crystal & symmetry & system & theory & remark & result \\
\hline
hexagonal AlZrHf$_{4}$ & P$\bar{6}$, No. 174 & - & PBEsol & - & electronic DOS in a window of about ±0.4 eV centered on the Fermi energy 0.836 states/eV per atom; ΔH$_{mix}$ relative to Hf$_{5}$Al (P$\bar{6}$2m) and Zr$_{5}$Al (P$\bar{6}$2m) 2.784 meV per atom \\
Hf2MoPt & Fm-3m & Zn substituting for Pt, 1 in 8 & vdW-DF3-opt1 & - & electronic DOS in a window of about ±0.4 eV centered on the Fermi energy 0.455 states/eV per atom \\
rhombohedral Mo$_{4}$Nb$_{3}$ & R3m, No. 160 & neutral $\mathrm{V_{Nb}}$ defect (site 3 of 3), 28 atoms per supercell & HSE06 & - & electronic DOS in a window of about ±0.4 eV centered on the Fermi energy 0.593 states/eV per atom \\
tetragonal CoIrSr$_{2}$Si$_{2}$ & P$\bar{4}$m2, No. 115 & - & r2SCAN & - & electronic DOS in a window of about ±0.4 eV centered on the Fermi energy 0.495 states/eV per atom \\
orthorhombic Ni$_{4}$TiHf$_{2}$Si$_{4}$ & Immm, No. 71 & - & vdW-DF3-opt1 & - & electronic DOS in a window of about ±0.4 eV centered on the Fermi energy 0.428 states/eV per atom \\
tetragonal Ir$_{2}$FeMg & P4/mmm, No. 123 & $\mathrm{Mn_{Fe}}$ defect, 1 out of 8 & PBEsol & - & electronic DOS in a window of about ±0.4 eV centered on the Fermi energy 0.838 states/eV per atom; net spin magnetisation per cell 0.088 Bohr magnetons; largest atomic spin magnetic moment 2.075 Bohr magnetons; spin polarization near the Fermi level -0.15 % \\
Hf5VC2N4 & P3m1 & neutral C interstitial, 48-atom cell & r2SCAN+rVV10 & - & electronic DOS in a window of about ±0.4 eV centered on the Fermi energy 0.307 states/eV per atom \\
cubic YPo & Fm$\bar{3}$m, No. 225 & neutral $\mathrm{V_{Y}}$ defect, 32 atoms per supercell & vdW-DF2 & - & electronic DOS in a window of about ±0.4 eV centered on the Fermi energy 0.674 states/eV per atom \\
cubic AlSr$_{3}$O & Pm$\bar{3}$m, No. 221 & - & SCAN & - & electronic DOS in a window of about ±0.4 eV centered on the Fermi energy 0.655 states/eV per atom \\
CaZn & P63/mmc & - & rev-vdW-DF2 & - & electronic DOS in a window of about ±0.4 eV centered on the Fermi energy 0.721 states/eV per atom \\
VCo2Si3 & R3m & Mn substituting for Co (next to 5 Si and 3 V), 1 in 8 & r2SCAN+rVV10 & - & electronic DOS in a window of about ±0.4 eV centered on the Fermi energy 0.591 states/eV per atom \\
trigonal ordered Hf$_{0.25}$Zr$_{0.75}$Se$_{1.5}$Te$_{0.5}$ & P3m1, No. 156 & $\mathrm{S_{Se}}$ defect (site 2 of 6), 1 out of 24 & optB88-vdW & - & electronic DOS in a window of about ±0.4 eV centered on the Fermi energy 0.194 states/eV per atom \\
Ba3Mg2In7 & C2/m & neutral In vacancy (6-fold site), 36-atom cell & vdW-DF2 & - & electronic DOS in a window of about ±0.4 eV centered on the Fermi energy 0.515 states/eV per atom \\
cubic La$_{3}$CaSe$_{4}$ & Pm$\bar{3}$m, No. 221 & neutral $\mathrm{V_{Se}}$ defect (next to 6 La), 32 atoms per supercell & r2SCAN & - & electronic DOS in a window of about ±0.4 eV centered on the Fermi energy 0.526 states/eV per atom \\
triclinic TaHf$_{2}$S$_{5}$Te & P1, No. 1 & $\mathrm{N_{S}}$ defect (site 2 of 5), 1 out of 20 & r2SCAN+D3(BJ) & doubtful: the cells may differ in a second way, such as a distortion that only some of them made, so their differences needn't come from the stated change & electronic DOS in a window of about ±0.4 eV centered on the Fermi energy 0.195 states/eV per atom \\
cubic Ti$_{3}$Sb & - & $\mathrm{Ga_{Sb}}$ defect, 25% Ga-doped & LDA & - & electronic DOS in a window of about ±0.4 eV centered on the Fermi energy 1.515 states/eV per atom \\
rhombohedral Cr$_{7}$V$_{6}$ & R$\bar{3}$m, No. 166 & $\mathrm{Mo_{V}}$ defect (15-fold site), 1 out of 24 & HISS & - & electronic DOS in a window of about ±0.4 eV centered on the Fermi energy 0.526 states/eV per atom \\
trigonal Al$_{2}$Pd$_{4}$Mg$_{3}$ & P$\bar{3}$m1, No. 164 & - & PBEsol & - & electronic DOS in a window of about ±0.4 eV centered on the Fermi energy 0.375 states/eV per atom \\
hexagonal Al$_{3}$Ir & P6$_{3}$/mmc, No. 194 & $\mathrm{As_{Ir}}$ defect, 5.56% As-doped & LDA & - & electronic DOS in a window of about ±0.4 eV centered on the Fermi energy 0.211 states/eV per atom \\
half-Heusler NiTiSb & - & $\mathrm{Pb_{Sb}}$ defect, 1 out of 8 & PBEsol & - & electronic DOS in a window of about ±0.4 eV centered on the Fermi energy 1.208 states/eV per atom \\
monoclinic Zn$_{5}$RhY$_{6}$ & C2/m, No. 12 & - & BEEF-vdW & - & electronic DOS in a window of about ±0.4 eV centered on the Fermi energy 0.719 states/eV per atom \\
Mn3Co & P63/mmc & Ni substituting for Mn, 1 in 18 & mBEEF & - & electronic DOS in a window of about ±0.4 eV centered on the Fermi energy 1.054 states/eV per atom \\
trigonal SnIn$_{4}$Mg$_{7}$ & P$\bar{3}$m1, No. 164 & - & HSEsol & - & electronic DOS in a window of about ±0.4 eV centered on the Fermi energy 0.295 states/eV per atom \\
triclinic Ga$_{3}$In$_{4}$Te$_{6}$Se & P$\bar{1}$, No. 2 & - & r2SCAN & - & electronic DOS in a window of about ±0.4 eV centered on the Fermi energy 0.430 states/eV per atom \\